[MACE-MPA-0 (machine-learned potential)] ZrRuRh2B [P4/mmm]: formation energy = -0.65 eV per atom
[r2SCAN] In2O3 [R-3], +1.5% shear strain between [11-20] and [1-100]: lowest optical phonon at the zone centre (negative if imaginary) = 111.8 cm⁻¹, mean electronic relative permittivity = 4.253, long-wavelength refractive index (mean over directions) = 2.062 [measured: unstrained In2O3 (Ia-3): electronic permittivity 4.08 (single crystal); unstrained In2O3 (cubic, Ia-3): refractive index 2.093 (at 589 nm)]
[rVV10] 1T-Gd2CCl2 [No. 164]: net magnetic moment = 2.80 μB per atom
[PBE0] Tl3SbS3 [No. 160]: calculated smallest direct gap = 2.672 eV